DFT results

atomic hydrogen occupying a subsurface interstice of the stepped Rh(211) facet, the most weakly bound atom of an adsorbed layer of 15.5 H atoms/nm² (11 per cell), with the others left on the surface, most stable site 2.15 to 4.3 Å deep
functional: RPBE on rescaled rev-vdW-DF2 geometries
remark: the same calculation in rev-vdW-DF2 missed its lab check on pure metals
energy relative to adsorbed H: 0.58 eV

H at a subsurface interstitial site of Pt(111), the most weakly bound atom of an adsorbed layer of 10.6 H atoms/nm² (5 per cell), with the others left on the surface, most stable site 2.15 to 4.3 Å deep
functional: RPBE on rescaled rev-vdW-DF2 geometries
remark: the same calculation in rev-vdW-DF2 missed its lab check on pure metals
energy relative to adsorbed H: 0.81 eV

subsurface H interstitial in TiN(100), the most weakly bound atom of an adsorbed layer of 9.8 H atoms/nm² (7 per cell), with the others left on the surface, most stable site 2.15 to 4.3 Å deep
functional: RPBE on rescaled rev-vdW-DF2 geometries
remark: the same calculation in rev-vdW-DF2 missed its lab check on pure metals; reference state: metastable, as a structure with two adatoms bonded lies lower
energy relative to adsorbed H: 1.85 eV